Calculated properties

[DFT (LDA)] Cd2SnO4 (dicadmium stannate) in C2/m, No. 12: structural energy difference relative to the Pbam form = 86.90 meV per atom